crystal; system; functional; remark; q_C (IAO, ground state) [e]
SiO2 on 4H-SiC(0001) and (000-1) (model 4); "C atom (bonded to 3 C at 1.57 to 1.58 Å; 0.0 Å from the defect's centre; 1.1 Å into the 4H-SiC from the interface at the Si face (0001) of 4H-SiC) at a C dangling bond (backed by three C, a C on a Si site of the top layer) (charge 0; spin moment 1 μB; 1.1 Å into the 4H-SiC from the interface at the Si face (0001) of 4H-SiC) in a stack"; HSE06; one small model of the interface; 0.01